Calculated properties

| compound | system | functional | remark | result |
|---|---|---|---|---|
| the reaction Co(Me-amd)2* + H* → Co(Me-amd)* + HMe-amd* on Si-terminated CoSi2(111) | HMe-amd: N,N'-dimethylacetamidine, Me-amd: N,N'-dimethylacetamidinate | rev-vdW-DF2 | - | Co–N distance in the transition state, breaking bond 2.16 Å; d(N–H) at the transition state for the incipient bond 1.38 Å; ν_imag of the transition state (magnitude, slab frozen) 1021 cm-1; q_Bader(ads) at the TS -0.90 e; ZPE correction to the forward barrier -0.07 eV |
| the reaction Co(CH3N(CH2)CH2CH2N(CH3)CH3)Cl2* → CoCl2* + CH3N(CH2)CH2CH2N(CH3)CH3* on Al/Co-terminated CoAl(110) | - | rev-vdW-DF2 | the barrier may be too low, as DFT didn't follow the whole path | Co–N distance in the transition state, breaking bond 2.64 Å; ν_imag of the transition state (magnitude, slab frozen) 42 cm-1; q_Bader(ads) at the TS -1.64 e; ZPE correction to the forward barrier -0.06 eV |